Calculated properties

formula & space group & case & theory & result \\
\hline
Co3Pt5 & Cmmm, No. 65 & - & r²SCAN+rVV10 & density of states within about 0.4 eV of the Fermi level 0.746 states/eV per atom; spin polarisation near the Fermi level -39.61 %; largest spin moment on one atom 2.238 μB \\
Hf2TaGe6 & C222 & neutral Hf vacancy, 36-atom cell & GGA-PBEsol & density of states within about 0.4 eV of the Fermi level 0.342 states/eV per atom \\